When the reaction Ga-O-H* + Zr(NMe2)4 → Ga-O-Zr(NMe2)3* + HNMe2 (next cycle's ligand exchange; following O-H* + GaMe3 → O-GaMe2* + CH4 and then O-GaMe2* + H2O → O-GaMe(OH)* + CH4 and then O-GaMe(OH)* + H2O → O-Ga(OH)2* + CH4; the grafted Ga is bonded to one O and one OH of the surface) on α-cristobalite SiO₂(101) with a single-silanol surface concentration of 4.9 × 10¹⁴ cm⁻² (in-plane supercell area of 1.63 nm²) is calculated with HSE06-D3(BJ)//r2SCAN+rVV10 (remark: r2SCAN+rVV10 missed its lab check on barriers; a lower path may exist; other bonds change too; the starting surface has a lower form), the activation barrier (from the adsorbed state) is 0.62 eV, the transition-state energy (relative to the separated reactants) is -1.79 eV, the reverse barrier (from the adsorbed products) is 1.33 eV and the overall barrier (largest rise from any state to a later one, desorption included) is 1.74 eV.